Simulation summary

Calculations on Be substituting for Al (next to 4 As) in Al4PAs3 (P-4m2) (1 in 16) with mBEEF (remark: doubtful: it includes the strain energy of another functional's geometry) yield a substitution energy of 1.68 eV.
Calculations on sodium at the gold position in A15 Ti₃Au (substituted fraction x = 1/8) with PET-OMat-S (machine-learned potential) yield a substitution energy of 4.54 eV.
Calculations on P substituting for Se in Pb4SSe2Te (Cmmm) (1 in 8) with r²SCAN+rVV10+SOC (remark: doubtful: it includes the strain energy of another functional's geometry) yield a substitution energy of 1.88 eV.
With DFT-r2SCAN, we obtain for Ta substituting for Nb in NbIr (P4/mmm) (1 in 16) a substitution energy of -0.17 eV.
Calculations on Si substituting for Ga in GaAl3N4 (P21) (1 in 4) with DFT-r2SCAN yield a substitution energy of 1.56 eV.
Calculations on chlorine at the sulfur position (site 3 of 7) in TaW₃S₇Te (P1) (substituted fraction x = 1/14) with r²SCAN+D3(BJ) yield a substitution energy of -0.21 eV.
With rVV10, we obtain for As substituting for S (4-fold site) in Bi2OS2 (Cmme) (1 in 12) a substitution energy of 1.82 eV.
With r²SCAN+D4, we obtain for iodine at the selenium position in Cs₄KCuO₂Se (P4/mmm) (substituted fraction x = 1/4) a substitution energy of 0.30 eV.
With PET-OMat-S (machine-learned potential), we obtain for boron at the silicon position (site 3 of 4) in Ge₅Si₂ (Cm) (substituted fraction x = 1/12) a substitution energy of 0.95 eV.
Calculations on V substituting for Mn in Na2MnTeO6 (R3) (1 in 4) with DFT-r2SCAN yield a substitution energy of -1.72 eV.
Calculations on nitrogen at the boron position in Nb₃B₂ (P4/mbm) (substituted fraction x = 1/12) with DFT-HSE06 yield a substitution energy of 1.32 eV.
Calculations on sulfur at the phosphorus position (site 2 of 2) in ordered TaAs₀.₄P₀.₆ (P-6m2) (substituted fraction x = 1/9) with PET-OMat-S (machine-learned potential) yield a substitution energy of 0.22 eV.
With vdW-DF-C09, we obtain for tungsten at the germanium position in α-cristobalite germanium dioxide (P4₁2₁2) (substituted fraction x = 1/8) (remark: doubtful: it includes the strain energy of another functional's geometry) a substitution energy of 1.33 eV.
Calculations on germanium at the aluminum position (8-fold site) in TiIr₂RhAl₄ (R-3m) (substituted fraction x = 1/16) with PET-OMat-S (machine-learned potential) (remark: not the ground state) yield a substitution energy of 0.57 eV.
Calculations on Mg substituting for Ta (site 3 of 3) in TaSe2 (P-6m2) (1 in 16) with HSE06+D3(BJ) (remark: doubtful: the cells may differ in a second way, such as a distortion that only some of them made, so their differences needn't come from the stated change) yield a substitution energy of 1.52 eV.
With DFT-PBEsol, we obtain for zinc at the gallium position in NbRhCoGa (F-43m) (substituted fraction x = 1/8) a substitution energy of 0.35 eV.